First-principles data

| crystal | symmetry | method | net magnetic moment μ [μ_B/atom] |
|---|---|---|---|
| GeRuTeO7 | C2 | r²SCAN+rVV10 | 0.0 |